- ZnCu2GeTe4 [Aem2]: MACE-MPA-0 (machine-learned potential) transverse speed of sound in a polycrystal 1.748 km/s, elastic Debye temperature 191.2 K
- Ir4FeLa2Si3 [P-4m2]: DFT-PBEsol (remark: not the ground state) transverse speed of sound in a polycrystal 2.498 km/s, elastic Debye temperature 322.9 K
- MnNaAs [P4/nmm], pressurized to 4.5 GPa: DFT-PBEsol transverse speed of sound in a polycrystal 2.602 km/s, elastic Debye temperature 342.2 K
- CuNiCoNb [Pmmm]: hybrid DFT (HSE06) transverse speed of sound in a polycrystal 2.127 km/s, elastic Debye temperature 311.1 K